Computed values

Task: estimate the Stillinger-Weber (force field) result for Hg2SeS [P-4m2].
Answer: volume 26.6 Å³ per atom

Task: estimate the Stillinger-Weber (force field) result for CdHgSeTe [No. 25].
Answer: volume 30.8 Å³ per atom